First-principles data

AlIn₄N₄As [R3m], uniaxial strain ∥ [0001]: -2.4% by r²SCAN → uniaxial stress (tension positive) -5.029 GPa